Task: estimate the r2SCAN on HSE06 geometries result for F on C's site in 4H-SiC (space group P63mc) (4H polytype, charge 0, spin 1/2, on the quasi-cubic site of C, about Cs symmetry).
Answer: total net spin on carbon atoms 0.27 electrons, total net spin on fluorine atoms 0.02 electrons and total net spin on silicon atoms 0.71 electrons